DFT results

1. CrGaTeO₆ (P4₂nm, tetragonal): r2SCAN+U mean Cr spin magnetic moment including the spin polarization it induces 3 Bohr magnetons
2. SnNbP₂O₈ (C2/m, monoclinic): r2SCAN mean Nb spin magnetic moment including the spin polarization it induces 1 Bohr magnetons
3. Tl2MnPdBr6 (C2/m): r2SCAN+U+rVV10 mean Mn spin magnetic moment including the spin polarization it induces 5 Bohr magnetons
4. cobalt carbonate (Pnma, orthorhombic): r2SCAN+U mean Co spin magnetic moment including the spin polarization it induces 3 Bohr magnetons
5. ScBaGe (P4/nmm, tetragonal): r2SCAN mean Sc spin magnetic moment including the spin polarization it induces 0.85 Bohr magnetons
6. Ti2V2Zn (I4/mmm): r2SCAN (remark: With all its spins parallel, the crystal lies 18 meV per spin above this order in r2SCAN, which is far less than in the model. So its spins don't follow the model, and none of these values can be relied on) mean V spin magnetic moment including the spin polarization it induces 1.26 Bohr magnetons
7. LaFeSi2 (Cmcm): r2SCAN (remark: With all its spins parallel, the crystal lies 22 meV per spin above this order in r2SCAN, which is far less than in the model. So its spins don't follow the model, and none of these values can be relied on) mean Fe spin magnetic moment including the spin polarization it induces 2.09 Bohr magnetons
8. MnLiSb (P4/nmm, tetragonal): r2SCAN mean Mn spin magnetic moment including the spin polarization it induces 4.7 Bohr magnetons